Calculated properties

NO on Si(100)-(2×1) where every dimer carries one NH2 on one atom and one H on the other, the NH2 always on the same side of the row (coverage 0.85 per nm², reacted: its N on 2 Si, inserted into a surface bond, and in the surface 1 Si-Si bond opened) was studied in r2SCAN+rVV10 (remark: not checked against measurements; other products may be lower), where its reactive chemisorption energy, gas-phase reference (negative = exothermic) equals -1.85 eV.
CF2 on As-S-dimer-terminated GaAs(100) with (2×2) periodicity (coverage 0.78 per nm², reacted: its C on 1 As and 1 S, inserted into a surface bond, and in the surface 1 As-S bond opened) was studied in r2SCAN+rVV10 (remark: not checked against measurements; other products may be lower), where its reactive chemisorption energy, gas-phase reference (negative = exothermic) equals -2.11 eV.
SiH2Cl2 on bare beta-Si3N4(10-10) (coverage 0.76 per nm², reacted: split into SiH2Cl (on N) and Cl (on Si), 1 Si-Cl bond opened) was studied in rev-vdW-DF2//r2SCAN+rVV10 (remark: not checked against measurements; other products may be lower), where its reactive chemisorption energy, gas-phase reference (negative = exothermic) equals -3.92 eV.
SiMe3Cl adsorbed on bare amorphous Al2O3 (coverage 0.90 per nm², reacted: split into SiC3H9 (on O) and Cl (on Al), 1 Si-Cl bond opened) was studied in RPBE-D3//r2SCAN+rVV10 (remark: not checked against measurements; one small patch, and a learned potential made the glass; other products may be lower), where its reactive chemisorption energy, gas-phase reference (negative = exothermic) equals -2.16 eV.